We ran r2SCAN on Ni5Pt3W4 (No. 3) and found that its bulk modulus B is 288 GPa.